Simulation summary

Compound, Symmetry, System, Method, Remark, Result, measured
CaGeSe4SnSr, P-1, -, DFT-PBEsol, doubtful: it relaxed to a cell whose proportions differ from the given one's by over 8%, energy of formation -1.13 eV per atom, -
OsRuZr8, P-1, +0.8% uniaxial strain along [001], DFT (r2SCAN), -, volume 20.8 Å³ per atom, -
Al4Ga3In3P6Sb4, Cm, -, PET-OMat-S (machine-learned potential), -, energy of formation -0.23 eV per atom, -
CrRbSe2, R-3m, -, WC, -, net moment 0.75 μB per atom, -
Br2H6SSe, R3m, "+1% biaxial strain in the (0001) plane, other dimensions held", r2SCAN+D3(BJ), doubtful: it relaxed to a cell whose proportions differ from the given one's by over 8%, mean electron mass 0.53 electron masses, -
NiRhV2, Cmcm, +1% uniaxial strain along [100], DFT-PBEsol, -, volume 12.4 Å³ per atom, -
Co7Fe2Ni3, Cm, -, DFT-PBEsol, -, net moment 1.52 μB per atom, -
chalcopyrite AgGaS2, I-42d, +1.2% biaxial strain in the (100) plane, r2SCAN0, -, calculated band gap 3.17 eV, unstrained AgGaS2 (I-42d): band gap 2.6 eV
Cd2FeHgTe4, Pmm2, -, hybrid DFT (HSE06), -, largest spin moment on one atom 3.632 μB, -
CoPt4, I4/mmm, -0.8% biaxial strain in the (001) plane, DFT-PBEsol, -, strain normal to the (001) plane 0.971 %, -
Co5Al, P-62m, -, EAM (force field), -, shear modulus (Hill average) 101.6 GPa; Young's modulus (Hill average) 257.1 GPa; elastic constant C11 305.2 GPa; elastic constant C12 127.8 GPa; elastic constant C13 97.37 GPa; elastic constant C33 393.1 GPa, -
AuTiZn, I4mm, -, DFT (LDA), -, density of states within about 0.2 eV of the Fermi level 1.064 states/eV per atom; mean Fermi velocity 3.226 10⁵ m/s; largest spin moment on one atom 0.000 μB, -
ClMg2N, R-3m, -, DFT (r2SCAN), doubtful, hole mass (harmonic mean over directions) 0.705 m_e, -
B4 MgSe, -, "-2.25% uniaxial strain along [1-100], other dimensions held", DFT-PBEsol, -, static permittivity 7.1, -
Hf2N5V3, P-6m2, on the lattice of Nb2V3N5, DFT-PBEsol, -, density of states within about 0.2 eV of the Fermi level 0.374 states/eV per atom, -
As2Ba3O8, R-3m, -, hybrid DFT (HSE06), -, calculated smallest direct gap 6.447 eV, -
Pt3V2Zn, P4/mmm, -, DFT (r2SCAN), -, volume 14.1 Å³ per atom, -
L12 Fe3Ga, Pm-3m, -1.5% uniaxial strain along [111], HISS, -, calculated band gap 0.00 eV, -
Pt2S4Te2Zr, C2/m, -, r2SCAN+D3(BJ), doubtful: the gap is so narrow that the bands may be inverted, mean electron mass 0.75 electron masses, -
Au4Cd3Ti2, P-3m1, -, PET-MAD-S 1.6 (machine-learned potential), -, lowest optical phonon at the zone centre (negative if imaginary) 38.07 cm⁻¹, -
CsCl-type CsBr, Pm-3m, -1.6% biaxial strain in the (110) plane, vdW-DF2, -, volume 42.3 Å³ per atom, -
HfZr5Se6, P-62m, -, hybrid DFT (HSE06), -, density of states within about 0.4 eV of the Fermi level 0.290 states/eV per atom; shear modulus (Hill average) 44.98 GPa; Young's modulus (Hill average) 118.5 GPa; elastic constant C11 148.2 GPa; elastic constant C12 96.28 GPa; elastic constant C13 72.84 GPa, -
GeRh5, C2/m, -, MACE-MPA-0 (machine-learned potential), -, volume 14.1 Å³ per atom, -
face-centered cubic Kr, -, -, r2SCAN+rVV10, doubtful, hole mass (harmonic mean over directions) 1.811 m_e, -
MgP4O8, P-1, -, MACE-MPA-0 (machine-learned potential), without LO-TO splitting, top optical phonon 1107 cm⁻¹, -
Ac2O4Zn, I4/mmm, "+1% biaxial strain in the (001) plane, other dimensions held", DFT-PBEsol, -, "hole mass (harmonic mean over directions) 0.690 m_e; energy relative to the unstrained cell 2.676 meV/atom; mean in-plane stress, positive in tension 3.146 GPa", -
O3Se, Cmcm, -, rev-vdW-DF2, -, mean electron mass 0.66 electron masses, -
Sb4Te4Se3S, P1, -3% uniaxial strain along [010], DFT-PBEsol, -, "energy relative to the unstrained cell 2.710 meV/atom; uniaxial stress, positive in tension -0.846 GPa", -
AgCu2FrS2, C2/m, -, DFT-PBEsol, -, elastic Debye temperature 142.4 K, -
AuGeHfSi, P4/nmm, on the lattice of HfCuGeSi, r2SCAN+rVV10, -, density of states within about 0.2 eV of the Fermi level 0.346 states/eV per atom, -
CoPS, P2_13, -, DFT-PBEsol, -, volume 12.7 Å³ per atom, -
ZnSnCl6, R-3, -, hybrid DFT (HSE06), -, calculated smallest direct gap 3.163 eV, -